wurtzite CoO(0001) with 5.7 bridging OH per nm² (a model of cobalt's native oxide) versus amorphous SiO2 with 4.1 OH per nm², initial uptake of tetrakis(ethylmethylamido)hafnium with no inhibitor, precursor at 10 Pa / transition-state theory on rev-vdW-DF2//r2SCAN+rVV10 (no better than guessing on published processes) (remark: this method missed its lab check on sticking probabilities; first steps on ideal surfaces, not a film's selectivity; one patch of a glass that a learned potential made; the slab has a lower form; this approach missed its lab check on selectivity; this method nearly closes the oxide's gap; uptake on SiO2 may be too high) / orders of magnitude in uptake-rate ratio, oxidized Co over SiO2, at 150 °C 0.0 / orders of magnitude in uptake-rate ratio, oxidized Co over SiO2, at 250 °C 0.0 / orders of magnitude in uptake-rate ratio, oxidized Co over SiO2, at 350 °C 0.0